First-principles data

Within DFT-PBEsol, the (110) surface of L21 TiRu2Si (18.9-Å-thick slab) is found to have a workfunction of 4.4 eV.
Pb_Ru in B2 VRu (on 1 of 16 sublattice sites) was studied in optB88-vdW (remark: doubtful: it includes the strain energy of another functional's geometry), where its ΔE_sub equals 3.4 eV.
Cu_Sn in orthorhombic Ag2SnSiTe4 (Fmm2) (on 1 of 4 sublattice sites) was studied in DFT-r2SCAN, where its lattice parameter a equals 8.506 Å, its b-axis lattice constant equals 9.868 Å, its unit cell dimension c equals 12.07 Å, its mean dopant-site bond length (CN = 4) equals 2.801 Å and its ΔV_atom/V_atom equals -1.119 %.
The (11-20) surface of rhombohedral Hf2WTiC4 (R3m) (7.9-Å-thick slab) was studied in r2SCAN+SOC (remark: doubtful: it includes the strain energy of another functional's geometry), where its surface formation energy equals 3.4 J m⁻².
A neutral Zn vacancy in Zn2Cr3AlSe8 (R-3m) (28-atom cell, from the pure elements) was studied in DFT-PBEsol, where its formation enthalpy equals 1.8 eV.
tetragonal Rh3In (I4/mmm) was studied in WC, where its electronic DOS in a window of about ±0.4 eV centered on the Fermi energy equals 1.040 states/eV per atom.
Neutral V_Rh (11-fold site) in hexagonal CaRh6Ge3Sb (P-6m2) (relative to the pure elements, supercell of 33 atoms) was studied in optB88-vdW (remark: doubtful: it includes the strain energy of another functional's geometry), where its formation enthalpy equals 0.9 eV.
orthorhombic ordered Rb2Al1.5In1.5 (Imm2) was studied in TM (remark: doubtful: it includes the strain energy of another functional's geometry), where its energy relative to the composition-weighted average of Rb2In3 and Rb2Al3 in their I4/mmm forms equals 41.97 meV per atom.
Neutral V_Ag in tetragonal La5Ag2Sb (I4/mcm) (relative to the pure elements, supercell of 32 atoms) was studied in PET-OMat-S (machine-learned potential), where its formation enthalpy equals 1.0 eV.
Within LDA+SOC, trigonal TeAsCl (P3m1) (remark: doubtful: it includes the strain energy of another functional's geometry) is found to have a formation energy from the elements of -0.4 eV atom⁻¹.
W substituting for Nb in Ti3Ta4NbC4 (P3m1) (1 in 4) was studied in DFT-r2SCAN, where its lattice parameter a equals 3.087 Å, its unit cell dimension c equals 19.68 Å, its mean dopant-site bond length (CN = 3) equals 2.138 Å and its ΔV_atom/V_atom equals -0.506 %.
Within DFT-HSE06, Fr2AlSb2 (C2/c) is found to have an electronic DOS in a window of about ±0.4 eV centered on the Fermi energy of 0.704 states/eV per atom.
Neutral V_Ta in orthorhombic Hf2Ta2C3N (Pmmm) (32-atom host supercell) was studied in DFT-HSE06, where its electronic DOS in a window of about ±0.4 eV centered on the Fermi energy equals 0.175 states/eV per atom.
The (10-10) surface of hexagonal GdPdSb (P63mc) (15.8-Å-thick slab) was studied in DFT-HSE06, where its electronic DOS in a window of about ±0.2 eV centered on the Fermi energy equals 0.158 states/eV per atom, its near-EF spin polarization equals 76.39 % and its highest spin magnetic moment among all atomic sites equals 7.113 μ_B.
Cs2TcBr4I2 (I4/mmm) was studied in DFT-PBEsol, where its bulk modulus B equals 13 GPa.
A (010) thin film of ScAsTe (with a thickness of about 8 Å, orientation given in the ordered crystal's own axes) was studied in DFT-r2SCAN, where its E_vac − E_VBM equals 4.9 eV.
Neutral V_Zr (site 2 of 2) in rhombohedral Zr2TiMoC4 (R3m) (relative to the pure elements, supercell of 32 atoms) was studied in BEEF-vdW, where its formation enthalpy equals 7.1 eV.
Within DFT (LDA), a 2D sheet of triclinic VTeSe4 (P-1) (layer count 1) is found to have an E_vac − E_VBM of 5.1 eV.
Within MS0, neutral Al_Ta (next to 3 Al, 3 Fe, 9 Mn and 1 Ta) in trigonal Ta3Mn7FeAl (P3m1) (relative to the pure elements, supercell of 36 atoms) (remark: doubtful: it includes the strain energy of another functional's geometry) is found to have a formation enthalpy of 0.4 eV.
W_Li in tetragonal LiZr3 (I4/mmm) (on 1 of 8 sublattice sites) was studied in vdW-DF3-opt1, where its electronic DOS in a window of about ±0.4 eV centered on the Fermi energy equals 1.123 states/eV per atom.
Within rMS-RPBEl, orthorhombic TiWAg3Al3 (Pmmm) is found to have an electronic DOS in a window of about ±0.4 eV centered on the Fermi energy of 0.657 states/eV per atom.
Within HSEsol, orthorhombic Ti4SiCN (Cmc21) is found to have an electronic DOS in a window of about ±0.4 eV centered on the Fermi energy of 0.313 states/eV per atom and an energy relative to the composition-weighted average of Ti4SiN2 and Ti4SiC2 in their Cmcm forms of -16.47 meV per atom.
tetragonal Be4CdTe5 (I-4m2) was studied in DFT-PBEsol, where its directionally averaged hole effective mass (harmonic mean) equals 0.312 m0, its VRH shear modulus G equals 31.52 GPa, its E_VRH equals 79.57 GPa, its elastic stiffness constant C11 equals 102.7 GPa and its elastic stiffness constant C12 equals 21.39 GPa.
Neutral V_Fe in monoclinic CaFeO2Cl (C2/m) (30-atom host supercell) was studied in GAM (remark: not the ground state), where its total magnetization of the cell equals 22 μ_B and its highest spin magnetic moment among all atomic sites equals 3.779 μ_B.
CuTa2O6 (P-1) was studied in WC, where its highest spin magnetic moment among all atomic sites equals 0.000 μ_B.
BaB2VO6 (R-3) was studied in DFT-HSE06, where its calculated highest occupied to lowest unoccupied eigenvalue gap equals 2.746 eV and its highest spin magnetic moment among all atomic sites equals 0.986 μ_B.
LaYSc2Cu4O8 (C2/m) was studied in DFT-r2SCAN, where its formation energy from the elements equals -2.5 eV atom⁻¹.
La3Y3ScSe8 (R-3m) was studied in DFT-HSE06, where its electronic DOS in a window of about ±0.4 eV centered on the Fermi energy equals 0.405 states/eV per atom.
Within DFT-PBEsol, the (110) surface of monoclinic Ti8Ir2Ga (C2/m) (12.3-Å-thick slab) is found to have a workfunction of 3.5 eV.
Within PET-MAD-S 1.6 (machine-learned potential), trigonal RaAs2O6 (P-31m) is found to have a bulk modulus B of 106 GPa.
orthorhombic FrRb4H5 (Immm) was studied in DFT-PBEsol, where its VRH shear modulus G equals 8.60 GPa, its E_VRH equals 20.72 GPa, its polycrystalline Poisson's ratio ν (Hill average) equals 0.205, its longitudinal wave velocity of the polycrystalline aggregate equals 2.589 km/s and its speed of sound (shear waves, polycrystal) equals 1.577 km/s.
Within DFT-PBEsol, Ag12SnGeS2O16 (I-4m2) is found to have a reflectance at 589 nm of 24.61 %, a RI at 589 nm of 2.773, an absorption index k at 589 nm of 0.690, a RI at 193 nm of 1.913 and an absorption index k at 193 nm of 0.889.